Calculated properties

| Formula | Space group | Case | Functional | Remark | Surface formation energy [J/m^2] |
|---|---|---|---|---|---|
| (110)-oriented orthorhombic Tm₃GaO₆ surface | Cmc2₁, #36 | - | r2SCAN | - | 1.18 |
| (110)-oriented orthorhombic Pb₄Ti₂Ta₂O₁₃ surface | C222₁, #20 | - | r2SCAN | - | 0.86 |
| (100)-oriented monoclinic Cu₂CdSnSe₂S₂ surface | C2, #5 | - | r2SCAN | may be polar | 0.84 |
| (101)-oriented orthorhombic ZrWMo surface | Imma, #74 | - | r2SCAN | - | 3.14 |
| (100)-oriented monoclinic FeRuIrGe surface | P2₁/m, #11 | - | r2SCAN | - | 1.80 |
| (123)-oriented tetragonal BaMgI₄ surface | I4₁/a, #88 | - | r2SCAN+rVV10 | - | 0.27 |
| Ba5SrMg2Si4O16 | P2/c | (001) surface, another cut | r2SCAN | may be polar | 1.87 |
| (0001)-oriented trigonal Ta₄Au₂C₃ surface | P-3m1, #164 | - | r2SCAN | - | 1.23 |
| (10-12)-oriented trigonal NaLiSc₂Te₄ surface | P-3m1, #164 | - | r2SCAN+rVV10 | - | 0.54 |
| (11-23)-oriented rhombohedral SbTe₂ surface | R-3m, #166 | - | r2SCAN+D4 | - | 0.24 |
| Co5Ni2 | C2/m | (111) surface | r2SCAN | - | 2.61 |
| (112)-oriented orthorhombic K₃AuO₂ surface | Ibam, #72 | - | r2SCAN | - | 0.31 |